{"compound": "TaNb₅N₆ (tantalum niobium nitride)", "space_group": "P-62m", "method": "DFT (LDA)", "density of states within about 0.4 eV of the Fermi level [states/eV per atom]": 0.207}
{"compound": "HfWO₄ (hafnium tungsten oxide)", "space_group": "Pc", "system": "+2.25% shear, axes [001] and [010]", "method": "DFT (r2SCAN)", "remark": "doubtful: the average over energy may be far from the value at the Fermi level itself, and can even change the other way", "density of states within about 0.4 eV of the Fermi level [states/eV per atom]": 0.330}
{"compound": "TaVN₂ (tantalum vanadium nitride)", "space_group": "P-6", "method": "DFT (r2SCAN)", "density of states within about 0.4 eV of the Fermi level [states/eV per atom]": 0.222}
{"compound": "Pu2C3-type diyttrium tricarbide", "method": "RPBE+SOC", "density of states within about 0.4 eV of the Fermi level [states/eV per atom]": 0.359}